Simulation summary

[r2SCAN+rVV10] monoclinic TiPt3Sb5 [C2/m]: total magnetic moment per atom = 0.0 μB per atom